First-principles data

B₃NP₂ (space group Imm2), +2.4% [001] uniaxial strain by PET-OMAD-S (machine-learned potential) → strain-induced change in total energy 5.986 meV atom⁻¹, uniaxial stress (tension positive) 8.679 GPa
Ta₈Co₂SiGe (space group P422) by PET-OMat-S (machine-learned potential) → volume 16.1 Å³/atom